Calculated properties

compound; space group; case; method; electronic band gap at the PBE level [eV]
Cl4PtRb2; #123; compare: mixture; DFT-PBE; 1.94